DFT results

At the rev-vdW-DF2 level, Mo3 Se6 Ta1 Te2 [Cm, No. 8] shows a ΔHf of -0.57 eV/atom.
At the SCAN level, C15 TiCo2 [Fd-3m] (remark: doubtful: it includes the strain energy of another functional's geometry) shows a ΔHf of -0.22 eV/atom.